{"formula": "AlInN2(110) [Pmc21] [wurtzite (10-10)]/Ag2ZnSiO4(010) [Pc] junction", "xc": "r²SCAN+rVV10 with HSE06 band edges", "valence-band edge of the film above that of the substrate [eV]": 0.51, "conduction-band edge of the film above that of the substrate [eV]": 0.85}